Simulation summary

| formula | system | theory | remark | E_t − E_v (+3/0), a-In2O3 [eV] |
|---|---|---|---|---|
| an In vacancy with added H near the interface of amorphous HfO2 on amorphous In2O3 | 3.0 Å into the amorphous In2O3 from interface 1 | TASK | one site in one model; the glass itself may hold the carrier; includes a wider rearrangement of the stack; a broken-symmetry spin state; its depth differs with its charge; the same calculation in HSE06 missed its lab check | 0.04 |